Computed values

Within GGA-PBEsol, PbCdSe2 [R-3m] (+3% biaxial strain in the (0001) plane, other dimensions held) is found to have a ΔE vs. the undeformed cell of 17.46 meV/atom and an average in-plane stress (tensile positive) of 3.610 GPa.

monoclinic VTa₃O₁₀ [Pm] was studied in r²SCAN, where its shortest V–X distance (X in the first shell) equals 1.604 Å and its largest V–ligand distance in the first coordination shell equals 1.750 Å.

Within GGA-PBE, tetragonal ZrGeO₄ [I-4m2] is found to have a hole conductivity effective mass (directional harmonic mean) of 5.802 mₑ, an arithmetic mean of the Voigt and Reuss shear moduli of 50.64 GPa, an E_Hill of 137.4 GPa, an elastic stiffness coefficient c11 of 272.4 GPa and an elastic stiffness coefficient c12 of 87.59 GPa.

monoclinic HfGeSi₄N₈ [Pm] was studied in GGA-PBE, where its mass density equals 4.705 g/cm^3, its average nearest-neighbor distance ⟨dNN⟩ equals 1.771 Å, its unit-cell parameter a equals 7.921 Å, its cell parameter along the b axis equals 3.031 Å, its c lattice constant equals 7.950 Å and its cell angle beta (conventional cell) equals 118.4 deg.

Within DFT-LDA, NaCl-type SnSb (uniaxially strained by -1% along [001]) (remark: without LO-TO splitting) is found to have a highest phonon wavenumber at q = 0 (without LO–TO splitting) of 104 cm^-1.

A 2D form of TiCl₂ (using the TiS₂ cell parameters) was studied in r²SCAN, where its mean density of states in a window of roughly ±0.2 eV centred on EF equals 0.967 states/eV per atom.

cubic NiFe [Pm-3m] was studied in SCAN (remark: doubtful: it includes the strain energy of another functional's geometry), where its formation energy equals -0.01 eV per atom.

Within DFT-LDA, trigonal ordered In₀.₅Al₀.₅Sb [P3m1] (+2% [11-20] uniaxial strain, lateral dimensions fixed) (remark: without LO-TO splitting) is found to have a highest phonon wavenumber at q = 0 (without LO–TO splitting) of 307 cm^-1.

2H-SiC (wurtzite starting geometry) was studied in RPBE, where its computed Eg (direct) equals 4.032 eV. Experimentally, SiC (cubic, F-43m) has a smallest direct gap of 6.0 eV (300 K).

Within MACE-MPA-0 (machine-learned potential), NaMnAs [P4/nmm] (+2.25% shear strain between [110] and [001]) (remark: doubtful: it relaxed to a cell whose proportions differ from the given one's by over 8%) is found to have a ΔE vs. the undeformed cell of 0.694 meV/atom and a tangential stress of 0.509 GPa.

monoclinic Na₃F₂Cl [C2/m] was studied in GGA-PBEsol, where its transverse sound velocity vt of the polycrystalline aggregate equals 2.431 km/s and its elastic Debye temperature θD equals 323.6 K.

orthorhombic NbTiHf₂N₄ [Cmmm] was studied in DFT-LDA, where its mean density of states in a window of roughly ±0.2 eV centred on EF equals 0.401 states/eV per atom.